Calculated properties

Calculations on bare TaN(100) in the cubic structure following fluorine adsorption, 7.8 × 10¹⁴ cm⁻² F added (periodic surface cell, 0.77 nm² in area) with r²SCAN+rVV10 (remark: from a provisional projection; r2SCAN+rVV10's magnetism here may be an artefact; the starting surface has a lower form) yield an initial-state average ICOHP of the back bonds to N left unbroken, for surface Ta that gains 1 added F neighbours of -4.08 eV and a back-bond strength as mean ICOHP after modification, intact Ta–N bonds of surface Ta bonded to 1 added F of -3.80 eV.
Calculations on initially bare β-Si3N4(10-10), after adsorbing 6.8 HCl per nm² (1.32 nm² cell) with r²SCAN+rVV10 (remark: a rebuilt layer, which a real surface needn't reach; from a provisional projection) yield an initial-state average ICOHP of the back bonds to N left unbroken, for surface Si that gains 1 added Cl neighbours of -9.36 eV and a back-bond strength as mean ICOHP after modification, intact Si–N bonds of surface Si bonded to 1 added Cl of -8.20 eV.
Calculations on O-adsorbed TiN(100) (θ = 2.8 O/nm², initially adsorbate-free surface) (periodic surface cell, 0.71 nm² in area) with r²SCAN+rVV10 (remark: a rebuilt layer, which a real surface needn't reach; from a provisional projection) yield an initial-state average ICOHP of the back bonds to N left unbroken, for surface Ti that gains 1 added O neighbours of -3.39 eV and a back-bond strength as mean ICOHP after modification, intact Ti–N bonds of surface Ti bonded to 1 added O of -2.67 eV.
Calculations on initially bare AlN(10-10), after adsorbing 6.5 H per nm² (0.93 nm² cell) with r²SCAN+rVV10 (remark: from a provisional projection) yield an initial-state average ICOHP of the back bonds to N left unbroken, for surface Al that gains 1 added H neighbours of -6.41 eV and a back-bond strength as mean ICOHP after modification, intact Al–N bonds of surface Al bonded to 1 added H of -5.12 eV.
Calculations on the surface formed by adsorbing HCl on bare GaN(10-10) at an areal density of 4.1 nm⁻² (periodic surface cell, 0.99 nm² in area) with r²SCAN+rVV10 (remark: from a provisional projection) yield an initial-state average ICOHP of the back bonds to N left unbroken, for surface Ga that gains 1 added Cl neighbours of -6.69 eV and a back-bond strength as mean ICOHP after modification, intact Ga–N bonds of surface Ga bonded to 1 added Cl of -5.52 eV.